Calculations on an InGaAlSb3(010) slab (Imm2) (outermost layer InGaAlSb3, subsurface InGaAlSb3) with r2SCAN+rVV10 yield a mean tensile surface stress (τ_11 + τ_22)/2 of 0.5 N/m.
Calculations on the (010) surface of Sr2ScGeSe5 (Cmc21) (ending in half a plane of Se over Se) with r2SCAN+rVV10 yield a mean tensile surface stress (τ_11 + τ_22)/2 of 0.5 N/m.
With r²SCAN, we obtain for the (001) surface of Cu2Sb (P4/nmm) (ending in Sb over Cu) a mean tensile surface stress (τ_11 + τ_22)/2 of 2.0 N/m.
Calculations on a CrB-type YCo(010) slab (Cmcm) (outermost layer Y, subsurface Co) with r²SCAN yield a mean tensile surface stress (τ_11 + τ_22)/2 of 1.7 N/m.
With r²SCAN, we obtain for a Pr5Tl3(100) slab (I4/mcm) (outermost layer Pr, subsurface Tl) a mean tensile surface stress (τ_11 + τ_22)/2 of -0.3 N/m.
Calculations on a LuCoC(103) slab (P42/mmc) (outermost layer half a plane of Co, subsurface Lu) with r²SCAN yield a mean tensile surface stress (τ_11 + τ_22)/2 of 0.7 N/m.
Calculations on a BaY4S6(001) slab (Cmcm) (outermost layer half a plane of BaS, subsurface S) with r²SCAN yield a mean tensile surface stress (τ_11 + τ_22)/2 of -0.1 N/m.
With r²SCAN, we obtain for a half-Heusler YPtSb(110) slab (outermost layer YPtSb, subsurface YPtSb) a mean tensile surface stress (τ_11 + τ_22)/2 of 1.3 N/m.
Calculations on the (001) surface of ErBi2O4Br (P4/mmm) (ending in half a plane of Br over Bi) with r²SCAN (remark: 4f levels left out) yield a mean tensile surface stress (τ_11 + τ_22)/2 of 0.3 N/m.
Calculations on the (11-20) surface of Mg4ZnSe5 (R3m) (ending in Mg4ZnSe5 over Mg4ZnSe5) with r2SCAN+rVV10 yield a mean tensile surface stress (τ_11 + τ_22)/2 of 0.2 N/m.
Calculations on a Sc6CoAl2(10-10) slab (P-62m) (outermost layer Sc, subsurface Al) with r²SCAN yield a mean tensile surface stress (τ_11 + τ_22)/2 of 0.3 N/m.
Calculations on a La3FeAlS7(10-10) slab (P63) (outermost layer half a plane of Fe, subsurface S) with r²SCAN yield a mean tensile surface stress (τ_11 + τ_22)/2 of -0.3 N/m.
Calculations on a sulvanite-type Cu3NbTe4(100) slab (outermost layer half a plane of Cu, subsurface 2 Te) with r2SCAN+rVV10 yield a mean tensile surface stress (τ_11 + τ_22)/2 of 0.0 N/m.
With r²SCAN, we obtain for the (001) surface of Np (Pnma) (ending in Np over Np and Np) a mean tensile surface stress (τ_11 + τ_22)/2 of 3.2 N/m.
Calculations on the (101) surface of ThAu2Si2 (I4/mmm) (ending in half a plane of Th over Au) with r²SCAN yield a mean tensile surface stress (τ_11 + τ_22)/2 of 1.6 N/m.
Calculations on the (100) surface of NbFe6Al5 (Immm) (ending in NbFe6Al5 over NbFe6Al5) with r²SCAN yield a mean tensile surface stress (τ_11 + τ_22)/2 of 1.5 N/m.
With r²SCAN, we obtain for a C11b Ti2Pd(101) slab (outermost layer Ti, subsurface Pd) a mean tensile surface stress (τ_11 + τ_22)/2 of 3.0 N/m.
With r²SCAN, we obtain for a Ni3Ge4(001) slab (C2/m) (outermost layer NiGe, subsurface Ge) a mean tensile surface stress (τ_11 + τ_22)/2 of 0.5 N/m.
With r2SCAN+rVV10, we obtain for a MgTe(110) slab (F-43m) (outermost layer MgTe, subsurface MgTe) a mean tensile surface stress (τ_11 + τ_22)/2 of 0.2 N/m.
Calculations on a Tb3Al2(100) slab (P42/mnm) (outermost layer half a plane of Tb, subsurface 2 Al) with r²SCAN yield a mean tensile surface stress (τ_11 + τ_22)/2 of 0.7 N/m.
With r²SCAN, we obtain for a Pr3InO(110) slab (Pm-3m) (outermost layer half a plane of Pr, subsurface PrInO) a mean tensile surface stress (τ_11 + τ_22)/2 of 0.5 N/m.
Calculations on the (10-10) surface of LaPdP (P63/mmc) (ending in PdP over 2 La) with r²SCAN yield a mean tensile surface stress (τ_11 + τ_22)/2 of 0.6 N/m.
With r²SCAN, we obtain for a ThAu2Ge2(001) slab (I4/mmm) (outermost layer half a plane of Au, subsurface Ge) a mean tensile surface stress (τ_11 + τ_22)/2 of 1.0 N/m.
With r2SCAN+rVV10, we obtain for an ordered Ba0.5Ca0.5AgSb(10-10) slab (P-3m1) (outermost layer AgSb, subsurface BaCa) a mean tensile surface stress (τ_11 + τ_22)/2 of -0.1 N/m.